DFT results

Calculations on ordered ZnTe₀.₁₂₅Se₀.₈₇₅ (F-43m) with HSE06 yield a bandgap calculated with spin–orbit coupling (SOC) of 1.94 eV.